Simulation summary

gaseous MoCl2(PMe3)⁻, sextet, anion of: dichloro(trimethylphosphine)molybdenum; ωB97X-D3(BJ) (remark: a ground state's spin is unsure); Hirshfeld spin population on the trimethylphosphine ligand 0.36
gaseous CoCl2(PMe3)⁺, triplet, cation of: dichloro(trimethylphosphine)cobalt; ωB97X-D3(BJ); Hirshfeld spin population on the trimethylphosphine ligand -0.22
gaseous PdCl2(PMe3)⁻, doublet, anion of: dichloro(trimethylphosphine)palladium; ωB97X-D3(BJ); Hirshfeld spin population on the trimethylphosphine ligand 0.15
gaseous MoCl4(PMe3)⁻, quartet, anion of: tetrachloro(trimethylphosphine)molybdenum; ωB97X-D3(BJ); Hirshfeld spin population on the trimethylphosphine ligand 0.12
gaseous CoCl2(PMe3)⁻, triplet, anion of: dichloro(trimethylphosphine)cobalt; ωB97X-D3(BJ); Hirshfeld spin population on the trimethylphosphine ligand 0.00
gaseous Ru(CO)3(PMe3)⁺, doublet, cation of: tricarbonyl(trimethylphosphine)ruthenium; ωB97X-D3(BJ); Hirshfeld spin population on the trimethylphosphine ligand 0.01